Computed values

r2SCAN run on LaCo4B in P6/mmm (remark: not an altermagnet) finished: spin polarisation of a current along its best direction = 0.00 %, largest altermagnetic splitting = 0.00 eV, mean altermagnetic splitting = 0.000 eV
r2SCAN run on tetragonal BaFe2P2 in I4/mmm finished: largest atomic moment = 2.55 μB, magnetisation = 0.00 T, size of the spin polarisation at Fermi level = 0.00 %, lead of parallel spins over the best other order = -205 meV per magnetic atom
r²SCAN+DMFT at 600 K with a fixed double counting, paramagnetic run on tetragonal TiRe2 in I4/mmm finished: paramagnet's gap by DMFT = 0.0 eV, mass enhancement by DMFT = 1.00, electronic heat capacity coefficient γ by DMFT, per formula unit = 3.7 mJ/(mol K²), largest instantaneous local moment along one axis by DMFT = 1.55 μB, paramagnet's largest lasting local moment along one axis by DMFT = 0.10 μB
r²SCAN+rVV10 run on Ca3PBr3 in Pm-3m finished: volume = 28.4 Å³ per atom
r²SCAN+U run on triclinic Y2V2O7 in P-1 finished: energy of formation = -3.17 eV per atom
r²SCAN+U run on trigonal Mg2VO3 in P-3m1 finished: volume = 9.5 Å³ per atom
HSE06 run on rutile SnO2 finished: calculated band gap = 2.82 eV [experiment: band gap = 3.6 eV (bulk)]
HSE06 run on monoclinic Sr3B2S6 in C2/c finished: calculated band gap = 3.27 eV
PBEsol+DMFT at 600 K with a fixed double counting run on hexagonal Fe6Ga2B in P-62m finished: magnetic ions' share of the states at the poorer edge of the gap by DMFT, taken as 0 if there is no gap or a wide band sets it = 0.00 %, mean lasting moment of the Fe atoms by DMFT = 1.58 μB
r2SCAN run on orthorhombic InAl2N3 in Cmc2_1 finished: density = 4.92 g/cm³, energy above competing phases = 8 meV/atom, cohesive energy = 5.10 eV/atom
HSE06 run on Al2Se3 in Cc finished: calculated band gap = 2.90 eV [experiment: band gap = 3.1 eV (α, monoclinic)]
r2SCAN run on orthorhombic MnFeAl12 in Amm2, (110) facet finished: work function = 4.29 eV